First-principles data

harmonic transition-state theory on RPBE//rev-vdW-DF2 predicts that the reaction Rh(acac)(cod)* → Rh(cod)* + acac* on Rh(211) precovered with 7.9 NH per nm² (1.78 nm² cell, acac: acetylacetonate, cod: 1,5-cyclooctadiene) (remark: any barrier to entering the layer is left out; may be too fast, as any rise to the separated fragments isn't counted) has a log10(reaction probability per collision from the gas) at 300 °C, site blocking by the layer ignored of -21.5.

harmonic transition-state theory on optB88-vdW//rev-vdW-DF2 predicts that the reaction Mo(CH2CHCH2)Cp(CO)2* → Mo(CH2CHCH)Cp(CO)2* + H* on Mo(110) precovered with 9.1 CO per nm² (supercell area of 1.75 nm²) (remark: the same calculation in rev-vdW-DF2 missed its lab check on clean surfaces' barriers; any barrier to entering the layer is left out; may be too fast, as any rise to the separated fragments isn't counted) has a log10(reaction probability per collision from the gas) at 300 °C, site blocking by the layer ignored of 0.0.

harmonic transition-state theory on optB88-vdW//rev-vdW-DF2 gives the dissociation of adsorbed CH₃CH(CH₃)OH into CH₃CH(CH₂)OH* and H* on Ru(0001) bearing 1.3 2,4-dimethylpentadienyl per nm² (1.59 nm² cell, dmpd: 2,4-dimethylpentadienyl) (remark: the same calculation in rev-vdW-DF2 missed its lab check on clean surfaces' barriers; any barrier to entering the layer is left out; may be too fast, as any rise to the separated fragments isn't counted) a log10(reaction probability per collision from the gas) at 300 °C, site blocking by the layer ignored of -3.2.

harmonic transition-state theory on r2SCAN+rVV10//rev-vdW-DF2 gives the reaction Ir(cod)(Cp)* → Ir(cyclo[CCHCHCHCH])(cod)* + H* on Ir(111) precovered with 5.6 CO per nm² (1.61 nm² cell, cod: 1,5-cyclooctadiene) (remark: the same calculation in rev-vdW-DF2 missed its lab check on clean surfaces' barriers; the barrier may be too low, as DFT didn't follow the whole path; any barrier to entering the layer is left out; may be too fast, as any rise to the separated fragments isn't counted) a log10(reaction probability per collision from the gas) at 300 °C, site blocking by the layer ignored of 0.0.